Simulation summary

Within r2SCAN meta-GGA, an extra Ti atom in hydrogenated amorphous silicon nitride (SiN:H) with 20% H (charge +3, Fermi level at mid-gap, mean over cells' lowest sites) (remark: not checked against measurements; the glass is a bond-switching model) is found to have a solution energy referenced to bulk Ti of 2.46 eV and a dissolution energy with respect to a free Ti atom of -2.18 eV.
Within r2SCAN meta-GGA, GaN (P63mc) at a doping level of 1.2×10²¹ cm⁻³ (2.78% substitution of Ga by Mn) (neutral dopants in a periodic supercell, lattice constants fixed at the undoped r2SCAN values, 3m site symmetry, without SOC) (remark: not checked against measurements) is found to have a calculated centroid of the majority-spin Mn d-derived in-gap level, measured from the valence band maximum of 1.03 eV, a calculated Ed,min − EV for the majority-spin Mn d level in the gap of 0.84 eV, a calculated majority-spin Mn d gap-level top, E − E_VBM of 1.29 eV, a percent occupancy of the majority-spin Mn d level in the forbidden gap of 68 % and a Mn character of the majority spin in-gap Mn d level of 54 %.
the association complex formed by SnH2Cl2 and BH3 in the gas phase before they exchange ligands to yield SnH3Cl and BH2Cl (singlet spin state) was studied in PBE0-D3(BJ)//ωB97X-D3(BJ) (remark: not checked against measurements), where its 298 K enthalpy referenced to the isolated reactants equals -70.4 kJ mol⁻¹.
Within RPBE, substitutional Ti on the Ru site at the Σ5(210)[001] symmetric tilt grain boundary of CsCl-type RuAl (0.84 solutes per nm² of boundary) (remark: not checked against measurements) is found to have a lowest segregation energy relative to the same kind of site in bulk RuAl (negative if bound) of -1.78 eV.